Simulation summary

* AgAl3Cu3 (space group P1): DFT (r2SCAN) transverse speed of sound in a polycrystal 2.626 km/s, elastic Debye temperature 366.5 K
* Ba3Cl2O5Tb2 (space group I4/mmm): HISS theoretical gap between filled and empty levels 4.791 eV, largest spin moment on one atom 5.849 μB
* AgAl4Ti3 (space group P2/m): PET-MAD-S 1.6 (machine-learned potential) formation energy -0.34 eV/atom
* CrFe2Mn (space group Immm): DFT (PBEsol) longitudinal speed of sound in a polycrystal 6.679 km/s, transverse speed of sound in a polycrystal 3.365 km/s, elastic Debye temperature 508.0 K